Computed values

DFT (r2SCAN) predicts that orthorhombic BGaMn [Cmmm] has a D(E$_F$) of 0.27 per eV per atom.

hybrid DFT (HSE06) gives rhombohedral BaMo$_2$O$_{12}$P$_3$ [R-3c] a max. abs. magnetic moment per Mo atom (within atomic spheres) of 1.43 μ_B.